| Crystal | Symmetry | Case | Functional | Remark | Result |
|---|---|---|---|---|---|
| reactant complex of the gas-phase ligand exchange Pt(acac)2 + AlH3 → PtH(acac) + AlH2(acac) | - | singlet; acac: acetylacetonate | PBE0-D3(BJ)//ωB97X-D3(BJ) | not checked against measurements | enthalpy at 298 K with respect to the infinitely separated reactants -77.8 kJ mol⁻¹ |
| monoclinic Ga₂O₃ | - | Mn_Ga, on the Ga site with 6 O neighbours at a mean 2.00 Å, net spin 3 μB at charge +1 and 4 μB at charge 0 | DFT-r2SCAN | such values missed their lab check | Franck–Condon relaxation energy in charge state +1 after a vertical transition from charge state 0 1.15 eV; Huang–Rhys S of the final charge state +1 after a vertical transition at the geometry of charge state 0 22; effective phonon energy at charge +1, +1/0 configuration coordinate 47 meV; Franck–Condon relaxation energy in charge state 0 after a vertical transition from charge state +1 1.21 eV; Huang–Rhys S of the final charge state 0 after a vertical transition at the geometry of charge state +1 25; effective phonon energy at charge 0, +1/0 configuration coordinate 42 meV |
| cubic GaAs | F4̄3m, cubic | Ti substituting for Ga at an extrinsic stacking fault (ESF) on (111), charge +1 | HSE06 on r2SCAN geometries (VASP) | not checked against measurements; uncertain by about 0.005 eV from the potential step across the fault | dopant segregation energy at the site closest to the fault plane, taken from the side of the polar fault with the lower dopant energy, negative values meaning segregation is favored -0.046 eV; dopant segregation energy at the most favorable site near the fault, taken from the side of the polar fault with the lower dopant energy, negative values meaning segregation is favored -0.064 eV |
| clean (111) facet of Cu | - | tetrakis(tert-butoxo)hafnium adsorbed on a full inhibitor layer of pyridine (bound by pyridine → C5H4N* + ½ H2; 4.7 per nm²), less one molecule per cell,, 1.48 nm² cell | rev-vdW-DF2//r2SCAN+rVV10 | not checked against measurements | adsorption energy of the intact molecule, negative when bound -0.79 eV |
| beta-Si3N4 | P63/m | interstitial Ta | r2SCAN with HSE06 band edges | a lower state may be missing | zero-phonon line for hole capture in charge state +1 3.13 eV; lattice relaxation energy for hole capture by the +1 charge state 0.65 eV; avg. phonon energy (h⁺ capture at q = +1) 88 meV; lower bound on the Huang–Rhys factor S for hole capture in charge state +1 7.4; classical hole capture barrier (q = +1) 2.35 eV; PL band width W(300 K) for hole capture by the +1 state 0.58 eV |
| baddeleyite-type HfO₂ | - | Hᵢ–Sn_Hf pair, charge +1, C1 symmetry, atom: the defect's H, with 1 O and 1 Hf as neighbours | DFT-r2SCAN | - | on-site force constant along the stiffest axis (all other atoms fixed) 43.3 eV/Å²; middle eigenvalue of the on-site force-constant matrix with all other atoms held fixed 3.38 eV/Å²; on-site force constant along the softest direction (all other atoms fixed) 2.09 eV/Å²; harmonic zero-point energy difference (H minus D) 90 meV |
| one N atom replacing one O atom in a-InGaZnO₄ at a reduced density of 5.24 g/cm³ | - | at an O site originally bonded to Ga at 1.82 Å, In at 2.15 Å, In at 2.19 Å, Fermi level at the conduction band minimum, against ½N2 and ½O2 | DFT-HSE06 | a learned potential made the glass; not checked against measurements, and a related check on crystals missed; a single hole may be bound too weakly; one site in one model | E^f (q = 0) 4.81 eV |
| 4H-SiC | P6₃mc, hexagonal | Zn_Si, 4H polytype, charge +1, spin 3/2, on the hexagonal site of Si, about C3v symmetry, nucleus: C with 4 Si at 1.88 to 1.89 Å, 2.95 Å from the atom with the most spin, mean of 6 alike | DD-PBE0 on HSE06 geometries | - | isotropic ¹³C hyperfine coupling constant 2.61 MHz; dipolar part of the ¹³C hyperfine interaction, (A∥ − A_iso)/2 2.20 MHz; site spin magnetisation (Voronoi-cell integration) 0.063 electrons |